DFT results

crystal & space group & method & remark & energy of mixing from NbAsP and TaAsP in the C2/m structure [meV/atom] \\
\hline
ordered Ta0.75Nb0.25AsP & P1 & optB88-vdW & doubtful: it includes the strain energy of another functional's geometry & -0.448 \\